Computed values

crystal & system & functional & remark & (+2/0) charge transition level above the VBM of monoclinic HfO2 [eV] \\
\hline
O vacancy near the interface of monoclinic-phase HfO2(001) on an amorphous SiO2 layer & 6.2 Å into the amorphous SiO2 from interface 1, at a site bonded to 2 Si & TASK & one site in one model; includes a wider rearrangement of the stack; not converged with the cell's size; the same calculation in HSE06 missed its lab check & 3.71 \\